Computed values

When MnO in F-43m is calculated with r²SCAN, the N(E) within ~0.4 eV of EF is 0.110 states/eV per atom, the spin polarisation near the Fermi level is 99.78 %, the maximum zone-centre phonon frequency ω_max of the modelled cell is 482.6 cm-1 and the largest atomic spin magnetic moment is 4.249 Bohr magnetons. Experiment gives MnO (Fm-3m) an ordered moment of 5 μB (for Mn, neutron diffraction).
We ran WC on MnCu in P4/mmm, #123 and found that its N(E) within ~0.4 eV of EF is 0.690 states/eV per atom and its largest atomic spin magnetic moment is 3.027 Bohr magnetons.
We ran r2SCAN+SOC on Mo2RuIr5Al4 in I4/mmm (+1.6% uniaxial strain along [100]) and found that its N(E) within ~0.4 eV of EF is 0.290 states/eV per atom.
We ran PBEsol on CaEuPdPtGe6 in Amm2 and found that its N(E) within ~0.4 eV of EF is 0.743 states/eV per atom, its spin polarisation near the Fermi level is 56.79 %, its arithmetic mean of the Voigt and Reuss shear moduli is 28.91 GPa, its Young's modulus (Voigt–Reuss–Hill average) is 78.41 GPa, its maximum zone-centre phonon frequency ω_max of the modelled cell is 254.1 cm-1 and its largest atomic spin magnetic moment is 6.756 Bohr magnetons.
When Ag3Tl3Te5Se in Cm, #8 is calculated with LDA, the N(E) within ~0.4 eV of EF is 0.633 states/eV per atom.
When In3PtSn8 in Pm-3m, #221 is calculated with PBEsol (remark: doubtful), the N(E) within ~0.4 eV of EF is 0.379 states/eV per atom.
When Ta6C5 in C2/m, #12 (-2% biaxial strain in the (001) plane) is calculated with HSE06, the N(E) within ~0.4 eV of EF is 0.258 states/eV per atom, the E_strain is 17.37 meV per atom and the average in-plane stress (tensile positive) is -12.05 GPa.
When Ba3SrPt2I2 in Pm, #6 is calculated with OFR2, the N(E) within ~0.4 eV of EF is 0.476 states/eV per atom.
When Sc3Co6In2Ga in C2/m, #12 is calculated with r²SCAN, the N(E) within ~0.4 eV of EF is 0.416 states/eV per atom.
When YZrB4 in P6/mmm, #191 (1 + 1 superlattice) is calculated with HSE12s, the N(E) within ~0.4 eV of EF is 0.194 states/eV per atom, the arithmetic mean of the Voigt and Reuss shear moduli is 215.7 GPa, the Young's modulus (Voigt–Reuss–Hill average) is 482.2 GPa, the elastic tensor component C11 is 514.2 GPa, the elastic tensor component C12 is 41.71 GPa and the elastic tensor component C13 is 92.35 GPa.
We ran HSEsol on Ta2NbRu6Pt3 in C2/m (at 2 GPa) and found that its N(E) within ~0.4 eV of EF is 0.461 states/eV per atom.
When V5Ru3 in Cmmm is calculated with AM05, the N(E) within ~0.4 eV of EF is 0.977 states/eV per atom.
We ran PBEsol on MgYZn2In in F222, #22 and found that its N(E) within ~0.4 eV of EF is 0.472 states/eV per atom and its maximum zone-centre phonon frequency ω_max of the modelled cell is 286.9 cm-1.
We ran r2SCAN+rVV10 on NbCo in Pmma and found that its N(E) within ~0.4 eV of EF is 0.997 states/eV per atom.
We ran r2SCAN+D3(BJ)+SOC on Sc3ZnIn2 in P4/mmm and found that its N(E) within ~0.4 eV of EF is 0.599 states/eV per atom.
When MgScCu2 in Immm, #71 is calculated with optB88-vdW, the N(E) within ~0.4 eV of EF is 0.661 states/eV per atom.
When AgZn2Al3 in P2/m is calculated with PBEsol, the N(E) within ~0.4 eV of EF is 0.314 states/eV per atom and the maximum zone-centre phonon frequency ω_max of the modelled cell is 312.1 cm-1.
We ran N12 on Sc3HfZr2P6 in C2/m and found that its N(E) within ~0.4 eV of EF is 0.339 states/eV per atom.
We ran MS-PBEl on Ti2NbMo3N6 in R3, #146 and found that its N(E) within ~0.4 eV of EF is 0.339 states/eV per atom.
When Zr3HfTi2Ge2Si in Amm2, #38 is calculated with LDA, the N(E) within ~0.4 eV of EF is 0.748 states/eV per atom.
We ran r²SCAN on La6SnSiC2 in Fm-3m and found that its N(E) within ~0.4 eV of EF is 0.507 states/eV per atom and its maximum zone-centre phonon frequency ω_max of the modelled cell is 399.4 cm-1.
We ran WC on cubic perovskite BaNbO3 in Pm-3m and found that its N(E) within ~0.4 eV of EF is 0.253 states/eV per atom.
When BaSrMg4Ag6 in P6/mmm is calculated with HSE12s, the N(E) within ~0.4 eV of EF is 0.417 states/eV per atom and the maximum zone-centre phonon frequency ω_max of the modelled cell is 238.9 cm-1.
We ran PBEsol+SOC on TiCrN2 in P4/mmm, #123 and found that its N(E) within ~0.4 eV of EF is 0.451 states/eV per atom, its largest atomic spin magnetic moment is 2.415 Bohr magnetons and its largest absolute orbital contribution to an atom's magnetic moment is 0.036 Bohr magnetons.